{"formula": "Al2GeI2", "case": "nanosheet, bilayer, 180° twist, I on top of I", "xc": "DFT-LDA", "E_vac − EF [eV]": 4.80}
{"formula": "Zn2Cd2S2TeSe", "sg": "Fmm2", "case": "1 + 1 superlattice", "xc": "GGA-PBEsol", "heat of formation [eV atom⁻¹]": -0.57}
{"formula": "Zr2MoWN4", "sg": "P-6m2, no. 187", "case": "superlattice period 1 + 1", "xc": "PW91", "computed electronic band gap [eV]": 0.00}
{"formula": "ordered GaTe0.5Se0.5", "case": "nanosheet, 2L, parallel, top-layer Te over bottom-layer Ga", "xc": "HSE06@PBE", "computed electronic band gap [eV]": 1.62}
{"formula": "MoWN2", "sg": "P-6m2", "case": "2 + 2 superlattice", "xc": "GGA-PBE", "computed electronic band gap [eV]": 0.00}
{"formula": "SnPbCSi", "sg": "Pm, no. 6", "case": "superlattice period 2 + 2", "xc": "r²SCAN", "average bond length from Sn to its 4 closest atoms [Å]": 2.413, "average bond length from Pb to its 4 closest atoms [Å]": 2.503}
{"formula": "Zn4P2IBr", "sg": "P3m1", "case": "1 + 1 superlattice", "xc": "PBE+D3(BJ)", "V/N [Å³/atom]": 24.3}
{"formula": "PdPtGeSi", "sg": "Pm, no. 6", "case": "superlattice period 1 + 1", "xc": "r²SCAN", "remark": "doubtful: it includes the strain energy of another functional's geometry", "heat of formation [eV atom⁻¹]": -0.53}